First-principles data

a-Be0.6Zr0.4O1.4/InP interface
functional: r2SCAN with hybrid band edges
remark: a learned potential made the glass; this method failed its lab check
conduction-band offset ΔEc (Be0.6Zr0.4O1.4 minus InP): 2.793 eV
valence-band offset ΔEv (barrier for holes from InP into Be0.6Zr0.4O1.4): 2.324 eV

Fd-3m Si(100) on I-42d MgSiAs2(001), fit 3
functional: r2SCAN+rVV10
remark: this method missed its lab check
valence band offset Ev(Si) − Ev(MgSiAs2): 0.57 eV
conduction band offset Ec(Si) − Ec(MgSiAs2): -0.13 eV

W(110)/Sc-terminated ScB2(0001) (aluminium diboride type)
functional: r2SCAN+rVV10
interfacial cleavage energy: 4.06 J/m²
work of adhesion (limited to the metal's work of cohesion): 4.06 J/m²
wetting angle: 88 °
interlayer distance at the interface: 2.53 angstrom

orthorhombic SnS(100) covered by cubic CoSi(110)
functional: r2SCAN+rVV10
shortest interatomic distance across the interface: 2.28 angstrom
dipole potential step across the interface: 1.01 eV

a-Ge0.5Ta0.5O1.93N0.21/GaN interface
functional: r2SCAN
remark: a learned potential made the glass
density of the insulating layer: 5.457 g cm⁻³
ion-clamped dielectric constant of the insulator: 3.486

cubic CdSe(110) on chalcopyrite CuAlTe2(110), fit 4
functional: r2SCAN+rVV10 with HSE06 band edges
remark: this method missed its lab check
valence band offset Ev(CdSe) − Ev(CuAlTe2): -0.73 eV
conduction band offset Ec(CdSe) − Ec(CuAlTe2): -1.45 eV

cubic Ag2O(100) covered by cubic YN(100)
functional: r2SCAN+rVV10
shortest interatomic distance across the interface: 2.23 angstrom
dipole potential step across the interface: -1.06 eV

trigonal PtSe2(0001) covered by hexagonal Ta2GaC(0001)
functional: r2SCAN+rVV10
work of separation (WoS): 2.32 J/m²
shortest interatomic distance across the interface: 2.55 angstrom
contact potential difference Φ(Ta2GaC) − Φ(PtSe2): 0.11 eV